Crystal  Method  Remark  Calculated optical gap E_opt from Tauc extrapolation [eV]  Refractive index n at λ = 633 nm
amorphous Si89Al11 oxide  r2SCAN with HSE06's shift  a learned potential made the glass  7.44  1.477
amorphous Hf54La24Zr12Si10 oxide  r2SCAN with HSE06's shift  a learned potential made the glass  5.44  2.038
amorphous Hf44Al23Ta18Zr15 oxide  r2SCAN with HSE06's shift  a learned potential made the glass  5.03  2.042
a-Si0.42Al0.23Ba0.23Sr0.12O0.7N0.55  r2SCAN with HSE06's shift  a learned potential made the glass  4.16  1.859
amorphous ZrO2-doped SiO2 (10 mol% ZrO2)  r2SCAN with HSE06's shift  a learned potential made the glass  5.88  1.516
a-Si0.95B0.05O0.63N0.9  r2SCAN with HSE06's shift  a learned potential made the glass  5.25  1.838
amorphous ZrO2-doped SiO2 (20 mol% ZrO2)  r2SCAN with HSE06's shift  a learned potential made the glass  6.18  1.575
a-Si0.88Sr0.12O0.23N1.1  r2SCAN with HSE06's shift  a learned potential made the glass  4.62  1.972